Computed values

hydroxylated α-cristobalite SiO2(101) (single silanols, 4.9 OH/nm²), band of the O-H stretch of weakly hydrogen-bonded OH bonded to Si (one mode per cell) at the reacting site after the step O-H* + Mo(NMe2)4 → O-Mo(NMe2)3* + HNMe2, 1.6 nm² supercell by DFT-PBEsol (remark: such values missed their lab check in r2SCAN+rVV10; the product may have lower forms) -> harmonic normal-mode frequency 3550 cm^-1